compound & symmetry & case & functional & result \\
\hline
ZrTiF6 & Fm-3m & - & r2SCAN+U & density 2.98 g/cm³; energy above competing phases 34 meV/atom \\
silver metasilicate (Ag$_{2}$SiO$_{3}$) & P2$_{1}$2$_{1}$2$_{1}$, no. 19 & (011) slab & r2SCAN & ionization potential 5.5 eV \\